Crystal, Space group, Case, Functional, Remark, Result
clean molybdenum (110) surface, -, "reaction H2 → H* + H*, lateral cell area: 1.12 nm²", r²SCAN+rVV10, not checked against measurements, "reaction energy to the adsorbed products, relative to the separated reactants -1.62 eV"
dissociative electron attachment to gas-phase AsOCl2 yielding Cl⁻ and AsOCl, -, -, PBE0-D3(BJ)//ωB97X-D3(BJ), not checked against measurements, thermochemical threshold at 0 K -2.05 eV
adsorbate-free Co(0001), -, "Cl atom (bonded to 3 Co of the surface; one of 2 alike) of the adsorbed product of the step MoO2Cl* → MoO2* + Cl* (earlier: MoO2Cl2 dissociates at its bond to Cl), areal coverage of 1.19 per square nanometer", PBEsol ΔSCF on r²SCAN+rVV10 geometries, "its lab check passed, but had no case like this; the product may have lower forms", Cl 2p3/2 core-electron binding energy (CEBE) from EF on a scale anchored to one measured line 198.69 eV
reaction Ir(cyclo[CH2CHCHCHCHCH])(EtCp)* → Ir(EtCp)* + cyclo[CH2CHCHCHCHCH]* on Ir(111), -, -, harmonic transition-state theory on optB88-vdW//rev-vdW-DF2, the same calculation in rev-vdW-DF2 missed its lab check on barriers, "log10 k_fwd (s⁻¹) at 200 °C 6.7; log10 k_fwd (s⁻¹) at 300 °C 7.8; log10 k_fwd (s⁻¹) at 400 °C 8.6; log10 kb (s⁻¹ per site, unit coverages) at 300 °C -0.9"
α-Al2O3, "R-3c, No. 167", "Bi incorporated on the Al sublattice, neutral", hybrid DFT (HSE06), -, on-site spring constant k_min of bismuth in the most compliant direction 18.2 eV/Å²; intermediate principal on-site spring constant k_mid of bismuth 31.3 eV/Å²; largest eigenvalue of the on-site force-constant matrix of Bi 31.3 eV/Å²
amorphous InGaZnO4 of low density (5.24 g/cm³), -, "Ga atom (neighbours O at 1.82, 1.84 and 1.86 Å; H at 1.60 Å; nearest metal Ga at 3.09 Å; 1.6 Å from the defect) at an O vacancy holding one H (charge +1; as H on metal; the missing O was bonded to 2 In and 1 Ga; nearest metals Ga at 1.8 Å, In at 2.3 Å, In at 2.4 Å, Ga at 3.3 Å and In at 3.4 Å)", LAK on r²SCAN geometries, such values missed their lab check; a learned potential made the glass, ⁷¹Ga QCC (C_Q) 15.1 MHz; η (EFG) 0.86
quartz (SiO2), P3221, "V(Si), N↑ − N↓ equivalent to 0 μB at q = 0 and 1 μB at q = -1, higher-lying local minimum at q = 0", hybrid DFT (HSE06), "may be a broken-symmetry spin state; one charge is never the lowest (negative U); one vibration describes it poorly; such barriers missed their lab check, and real ones can be far lower", "Marcus-theory energy barrier to hole capture, initial charge -1 0.36 eV"
Ru2Si, Pnma, "at the r2SCAN equilibrium geometry, lattice constants ordered b < a < c", DFT (PBEsol), -, "(ρ₀λ)_a, constant mean free path 15.3 ×10⁻¹⁶ Ω m²; resistivity–mean free path product for transport along b, constant-λ approximation 9.33 ×10⁻¹⁶ Ω m²; resistivity–mean free path product for transport along c, constant-λ approximation 14.3 ×10⁻¹⁶ Ω m²; constant-mean-free-path ρλ (harmonic mean over the three principal axes) 12.4 ×10⁻¹⁶ Ω m²"
[Sc(HO2)2(H2O)4]⁺(aq), -, "distorted dodecahedral, singlet, ligand bound by 2 O and 2 OH, protonated at coordinated O ×2; ligand, in any protonation state: peroxide", B3LYP-D4/C-PCM with no outer waters, -, internuclear distance between the most positively charged H and the O bonded to it 0.971 angstrom; E_ZPE 346.4 kJ/mol; co-ordination number of the scandium centre 8
second intermediate in the aqueous cleavage of the Hf-O bond of Hf(OH)3-OZr(OH)3 (a cluster model of doped or mixed HfO2) by HF2⁻, -, "3 further explicit waters, etchant at 1 mol/L, a path on which the metal first binds the new group; at this point: with the bond whole and a new group other than water on the metal", ωB97M-V/SMD//B3LYP-D4, -, Wiberg bond index of the Hf–O bond to the leaving group 0.76; partial charge on the central Hf from IAO population analysis 1.73 e; IAO partial charge of the leaving oxygen atom -0.86 e
"Si(001)-(2×1):H surface, apart from the reacting sites", -, "reaction H* + Br* → HBr(g) (recombinative desorption) at neighbouring atoms of two dimers in one row (Si-H and Ge-Br), 2.36 nm² slab cell", HSE06-D3(BJ)//r²SCAN+rVV10, r2SCAN+rVV10 missed its lab check on barriers; no saddle was found, Ea 2.93 eV
the gas-phase reaction cyclo[C(C(CH3)2)CHCHC(CH2)CHCH] → cyclo[C(C(CH2)(CH3))CHCHC(CH2)CHCH] + H, -, -, RPBE//PBE0-D3(BJ), -, enthalpy of reaction at 298 K 265.3 kJ/mol
gas-phase oxidative addition Ru(cymene) + H2O → RuH(cymene)(OH), -, cymene: p-cymene, ωB97X-D3(BJ) (ωB97X-V for some structures), -, entropy change of the reaction at 298 K and 1 bar -170.6 J/(mol K); ΔZPE_rxn 8.7 kJ/mol
bare (100) face of TiN, -, "surface Ti atom (bonded to 5 N, and to O of the adsorbate; 0.1 Å above the adsorbate-free surface's top heavy atom; one of 2 alike) beside intact adsorbed MoO2Cl2, areal coverage of 0.86 per square nanometer", r²SCAN ΔSCF on r²SCAN+rVV10 geometries, "its lab check passed, but had no case like this", Ti 2p3/2 core-level shift with respect to the substrate line 0.44 eV; ΔBE_initial(Ti 2p3/2) vs. substrate peak 0.28 eV; Ti 2p3/2 final-state shift vs. the substrate line 0.16 eV
NiCp(NO) adsorbed on Al/Ni-terminated NiAl(110), -, -, rev-vdW-DF2, -, longest C-C bond length in the adsorbate 1.44 angstrom; Ni–N bond length in the adsorbate 1.84 angstrom; N–O bond length in the adsorbate 1.42 angstrom
rutile SnO2, P42/mnm, Ce on Sn's site, r²SCAN with HSE06 band edges, not checked against measurements, only thermodynamically stable charge state 0.00 e
gaseous Ta(SH)4, -, name: tetrakis(sulfanyl)tantalum, binary-encounter-Bethe (BEB) theory on Hartree-Fock orbitals with an ωB97M-V threshold, not checked against measurements; Hartree-Fock's electronic state may differ from DFT's, total EI cross section (50 eV) 19.5 Å²; total EI cross section (70 eV) 19.8 Å²; total EI cross section (100 eV) 18.6 Å²; total EI cross section (200 eV) 14.1 Å²; total EI cross section (500 eV) 7.95 Å²; total EI cross section (1000 eV) 4.74 Å²
a-In–Ga–Zn–O with cation ratio In:Ga:Zn = 4:1:1, -, "In atom (bonded to 6 O; 2.97 Å from the defect) at interstitial H (charge -1; as a hydroxyl; nearest metals In at 2.5 Å, Zn at 2.6 Å, In at 2.7 Å, In at 2.7 Å and In at 3.0 Å)", HSE06 on r²SCAN geometries, "such values missed their lab check, which had only other elements; a learned potential made the glass; it may ionize in a larger cell; metals trap two of the electrons, and in HSE06 such forms are almost never as stable as charge +1", QCC C_Q for In-115 -125 MHz
Be + V system (two neutral atoms in free space), -, lowest-lying electronic state obtained, scalar-relativistic r²SCAN, -, highest occupied one-electron energy level at an internuclear separation of 1.3 Å -4.69 eV; highest occupied one-electron energy level at an internuclear separation of 1.4 Å -4.24 eV; highest occupied one-electron energy level at an internuclear separation of 1.5 Å -3.39 eV; highest occupied one-electron energy level at an internuclear separation of 1.6 Å -3.27 eV; highest occupied one-electron energy level at an internuclear separation of 1.8 Å -3.09 eV; highest occupied one-electron energy level at an internuclear separation of 2 Å -4.04 eV
amorphous InZnO_x (In/Zn = 2/1), -, "O atom (bonded to 4 In; 3.08 Å from the defect) at an O vacancy holding one H (charge +1; as H on metal; the missing O was bonded to 4 In; nearest metals In at 2.1 Å, In at 2.2 Å, In at 2.6 Å, In at 3.0 Å and In at 3.5 Å)", DFT (r2SCAN), such values missed their lab check; a learned potential made the glass, ¹⁷O quadrupolar coupling constant C_Q 1.51 MHz; η (EFG) 0.74
Mo(HN(CH3)2)(N(CH3)2)(NH) adsorbed on Mo/N-terminated β-Mo2N(001), -, -, r²SCAN+rVV10//rev-vdW-DF2, the same calculation in rev-vdW-DF2 missed its lab check, "formation energy relative to Mo(s), CH4(g), NH3(g) and H2(g) 1.65 eV"
gas-phase reaction SiMe3(SiCl3) → SiMe3 + SiCl3, -, -, ωB97M-V//PBE0-D3(BJ), -, "bond dissociation enthalpy at 298 K 354.7 kJ/mol; free energy change ΔG for the reaction at 298 K, 1 bar 300 kJ/mol; free energy change ΔG for the reaction at 500 K, 1 bar 261 kJ/mol; free energy change ΔG for the reaction at 700 K, 1 bar 222 kJ/mol"
aqueous SiH3-F + H2O reaction (Si–F cleavage assisted by HF), -, "explicit solvation by 3 further H2O, 1 mol dm⁻³ etchant, by an associative mechanism", ωB97M-V/SMD//B3LYP-D4, this method missed its lab check, "gas-phase electronic energy component of the Gibbs free energy of activation at 25 °C 33.4 kJ/mol; solvation part of ΔG_act (continuum model, T = 25 °C) -15.7 kJ/mol; zero-point vibrational energy (ZPVE) contribution to the Gibbs energy of activation at 25 °C -0.2 kJ/mol; ΔH_therm contribution to ΔG‡(25 °C) -1.3 kJ/mol; activation entropy term −TΔS‡ at 25 °C 47.4 kJ/mol"
the gas-phase reaction Nb(iBu)Cl4 → NbCl4 + iBu, -, -, ωB97M-V//PBE0-D3(BJ), not checked against measurements, "bond dissociation enthalpy at 298 K 149.9 kJ/mol; free energy change ΔG for the reaction at 298 K, 1 bar 89 kJ/mol; free energy change ΔG for the reaction at 500 K, 1 bar 46 kJ/mol; free energy change ΔG for the reaction at 700 K, 1 bar 5 kJ/mol"
gaseous ReH, -, name: rhenium monohydride, ωB97M-V//ωB97X-D3(BJ), -, "ΔE_relax (cation, neutral geometry → cation geometry) 0.00 eV; energy of the relaxed anion relative to the anion at the neutral geometry -0.08 eV"
SbMe3 adsorbed on bare Cu(111), -, "coverage 1.14 per nm², intact", r²SCAN+rVV10, -, minimum Sb-Cu distance between adsorbate Sb and surface Cu 2.72 angstrom; largest change in Sb-C bond length on adsorption -0.010 angstrom
"GaN(0001), with OH on three in four of the top Ga atoms and H2O on the rest", -, "reaction O-H* + HfCl4 → O-HfCl3* + HCl (first ligand exchange), 1.05 nm² slab cell", r²SCAN+rVV10, other bonds change too; the polar slab has an unscreened field, "d(H–Cl) at the TS (bond formed) 1.47 angstrom; d(Hf–O) at the TS (bond formed) 2.12 angstrom; transition-state interatomic distance of the O–H bond broken in the reaction 1.33 angstrom; transition-state interatomic distance of the Hf–Cl bond broken in the reaction 3.41 angstrom; νi(TS), lower bound 256 cm⁻¹"
neutral hydrolysis of the P–O bond in PO(OH)2-OPO(OH)2 (a cluster model of phosphosilicate glass) in aqueous solution, -, "direct mechanism in pure water, no adduct, 3 extra explicit H2O", DLPNO-CCSD(T)/CBS//B3LYP-D4 plus ωB97M-V/SMD solvation, this method missed its lab check, "Gibbs free energy of association of the separated reactants into the reactant complex at 25 °C -33.7 kJ/mol; ΔGTS vs. isolated reactants (P–O formation + P–O scission + 3 H transfers, T = 25 °C) 73.9 kJ/mol; Gibbs free energy of the product complex relative to the separated reactants at 25 °C -58.0 kJ/mol"
diamond cubic Si, Fd-3m, "C(i)-S(Si), +1 charge state, S = 1/2, symmetry close to Cs", DD-PBE0 on HSE06 geometries, -, total spin-up minus spin-down population of the C atoms 0.36 electrons; total spin-up minus spin-down population of the S atoms 0.01 electrons; total spin-up minus spin-down population of the Si atoms 0.63 electrons
α-MoSi2, I4/mmm, Si on Mo's site, DFT (PBEsol), not checked against measurements, "relaxation volume 3.8 Å3; biaxial strain coefficient of the formation energy, (001) plane, tensile strain positive -173 meV/%; dE_f/dε (uniaxial stress ∥ [100], tensile ε > 0) -64 meV/%"
Si2CN4, Aea2, Ge(C), DD-RSH-CAM, -, (+2/+1) thermodynamic transition level above the valence band edge 0.54 eV; (+2/+1) thermodynamic transition level below the conduction band edge 6.92 eV; (+1/0) thermodynamic transition level above the valence band edge 1.32 eV; (+1/0) thermodynamic transition level below the conduction band edge 6.15 eV; (0/−1) thermodynamic transition level above the valence band edge 3.76 eV; (0/−1) thermodynamic transition level below the conduction band edge 3.71 eV
a-In–Ga–Zn–O with cation ratio In:Ga:Zn = 1:3:2, -, "Ga atom (bonded to 4 O; 3.80 Å from the defect) at interstitial H (charge +1; as a hydroxyl; nearest metals Zn at 2.4 Å, In at 2.4 Å, Zn at 2.5 Å, Zn at 2.7 Å and Zn at 2.7 Å)", HSE06 on r²SCAN geometries, such values missed their lab check; a learned potential made the glass, ⁷¹Ga QCC (C_Q) 5.9 MHz